Calculated properties

FSG dielectric (SiOF) with [F] = 7 at.% (Si₃₆F₈O₆₈), one Xe atom, at one cell's lowest site, centred 3.61 Å from the nearest atom of the undisturbed glass, closest contact Xe to F 3.64 Å, at rest
functional: r²SCAN+rVV10
remark: the glass is a bond-switching model
net atomic charge on Xe (Bader): 0.03 e
greatest distance moved by any atom of the glass: 0.12 Å
distortion energy of the glass matrix: 0.01 eV

amorphous SiOCN with 11% H (modelled as Si40O40N18C10H14), one Xe atom, at one cell's bottleneck, in a ring of 7 Si, 2 N and 5 O atoms, centred 1.79 Å from the nearest atom of the undisturbed glass, closest contact Xe to O 2.66 Å, at the transition state
functional: r²SCAN+rVV10
remark: the glass is a bond-switching model
net atomic charge on Xe (Bader): 0.08 e
greatest distance moved by any atom of the glass: 1.56 Å
distortion energy of the glass matrix: 2.59 eV

compacted SiO₂ glass, one Xe atom, at one cell's lowest site, centred 2.69 Å from the nearest atom of the undisturbed glass, closest contact Xe to O 3.01 Å, at rest
functional: r²SCAN+rVV10
remark: the glass is a bond-switching model
net atomic charge on Xe (Bader): 0.06 e
greatest distance moved by any atom of the glass: 0.38 Å
distortion energy of the glass matrix: 0.35 eV

BPSG (Si₂₈B₆P₄O₇₅ model, Si:B:P = 14:3:2), one Xe atom, at one cell's bottleneck, in a ring of 5 Si, 2 P and 7 O atoms, centred 0.87 Å from the nearest atom of the undisturbed glass, closest contact Xe to O 2.87 Å, at the transition state
functional: r²SCAN+rVV10
remark: the glass is a bond-switching model; bonds of the glass change; counted from a lower form of the glass
net atomic charge on Xe (Bader): 0.06 e
greatest distance moved by any atom of the glass: 2.47 Å
distortion energy of the glass matrix: 0.78 eV

amorphous C₉₆H₅₄ (a-C:H, [H] = 36 at.%), one Xe atom, at one cell's bottleneck, in a ring of 17 C atoms, centred 1.47 Å from the nearest atom of the undisturbed glass, closest contact Xe to H 2.27 Å, at the transition state
functional: r²SCAN+rVV10
remark: the glass is a bond-switching model
net atomic charge on Xe (Bader): 0.08 e
greatest distance moved by any atom of the glass: 1.02 Å
distortion energy of the glass matrix: 2.14 eV

a-SiC:H with 42 at.% H (modeled as Si₄₀C₄₄H₆₀), one Xe atom, at one cell's bottleneck, centred 1.59 Å from the nearest atom of the undisturbed glass, closest contact Xe to H 2.15 Å, at the transition state
functional: r²SCAN+rVV10
remark: the glass is a bond-switching model
net atomic charge on Xe (Bader): 0.04 e
greatest distance moved by any atom of the glass: 1.40 Å
distortion energy of the glass matrix: 1.22 eV

phosphosilicate glass with one P to eight Si (modelled as Si32P4O74), one Xe atom, at one cell's lowest site, centred 3.25 Å from the nearest atom of the undisturbed glass, closest contact Xe to O 3.32 Å, at rest
functional: r²SCAN+rVV10
remark: the glass is a bond-switching model
net atomic charge on Xe (Bader): 0.04 e
greatest distance moved by any atom of the glass: 0.07 Å
distortion energy of the glass matrix: 0.01 eV

hydrogenated amorphous silicon carbonitride (SiCN:H) with 39% H (modelled as Si36N22C28H54), one Xe atom, at one cell's lowest site, centred 2.79 Å from the nearest atom of the undisturbed glass, closest contact Xe to H 2.84 Å, at rest
functional: r²SCAN+rVV10
remark: the glass is a bond-switching model
net atomic charge on Xe (Bader): 0.02 e
greatest distance moved by any atom of the glass: 0.08 Å
distortion energy of the glass matrix: 0.01 eV

porous low-k organosilicate glass (SiCOH) with two methyl groups per three Si atoms (simulated as Si₂₇C₁₈O₄₅H₅₄), one Xe atom, at one cell's bottleneck, centred 2.52 Å from the nearest atom of the undisturbed glass, closest contact Xe to H 3.04 Å, at the transition state
functional: r²SCAN+rVV10
remark: the glass is a bond-switching model; the top is approximate, as no saddle converged
net atomic charge on Xe (Bader): 0.02 e
greatest distance moved by any atom of the glass: 0.76 Å
distortion energy of the glass matrix: 0.06 eV

organosilicate glass (SiCOH) with CH2 as a quarter of its bridges (modelled as Si32C16O48H32), one Xe atom, at one cell's lowest site, centred 3.41 Å from the nearest atom of the undisturbed glass, closest contact Xe to H 3.42 Å, at rest
functional: r²SCAN+rVV10
remark: the glass is a bond-switching model
net atomic charge on Xe (Bader): 0.02 e
greatest distance moved by any atom of the glass: 0.03 Å
distortion energy of the glass matrix: 0.00 eV

amorphous-phase Si₄O₅N₂, one Xe atom, at one cell's bottleneck, in a ring of 6 Si, 1 N and 5 O atoms, centred 1.95 Å from the nearest atom of the undisturbed glass, closest contact Xe to O 2.69 Å, at the transition state
functional: r²SCAN+rVV10
remark: a learned potential made the glass
net atomic charge on Xe (Bader): 0.06 e
greatest distance moved by any atom of the glass: 0.77 Å
distortion energy of the glass matrix: 1.81 eV

TiN(111), with a full layer of O in the places of the next N, and H on one O in three, Xe atom (no bond to the surface) of reacted XeF2 (split into Xe (with no bond to the surface) and 2 × F (on Ti)), coverage 1.08 per nm²
functional: r²SCAN on r²SCAN+rVV10 geometries
remark: an idealized termination; other products may be lower; the hole is probably overscreened in this small cell
Xe Bader charge (core-hole state, incl. hole charge): 0.89 e
core-hole-induced increase in the adsorbate's Bader electron count (overestimates CT): 0.25

SiO₂ glass with six Si atoms per OH group (represented by Si₃₆O₇₅H₆), one Xe atom, at one cell's bottleneck, in a ring of 10 Si and 10 O atoms, centred 1.85 Å from the nearest atom of the undisturbed glass, closest contact Xe to H 2.86 Å, at the transition state
functional: r²SCAN+rVV10
remark: the glass is a bond-switching model
net atomic charge on Xe (Bader): 0.06 e
greatest distance moved by any atom of the glass: 1.70 Å
distortion energy of the glass matrix: 1.85 eV

H-free amorphous silicon oxycarbide with 9 at.% C (Si₄₂C₁₀O₆₄ model), one Xe atom, at one cell's bottleneck, in a ring of 6 Si, 1 C and 5 O atoms, centred 1.78 Å from the nearest atom of the undisturbed glass, closest contact Xe to O 2.57 Å, at the transition state
functional: r²SCAN+rVV10
remark: the glass is a bond-switching model
net atomic charge on Xe (Bader): 0.09 e
greatest distance moved by any atom of the glass: 0.92 Å
distortion energy of the glass matrix: 2.59 eV

amorphous Si₄₄N₆₂H₂₆ (a model of SiN:H at 20 at.% H concentration), one Xe atom, at one cell's bottleneck, in a ring of 7 Si and 7 N atoms, centred 1.38 Å from the nearest atom of the undisturbed glass, closest contact Xe to H 2.28 Å, at the transition state
functional: r²SCAN+rVV10
remark: the glass is a bond-switching model; bonds of the glass change
net atomic charge on Xe (Bader): 0.05 e
greatest distance moved by any atom of the glass: 2.50 Å
distortion energy of the glass matrix: 3.25 eV